Calculated properties

| crystal | space group | system | method | room-temperature resistivity [μΩ cm] |
|---|---|---|---|---|
| Y3AlN | Pm-3m | +0.8% biaxial strain in the (111) plane | DFT-PBEsol | 23.7 |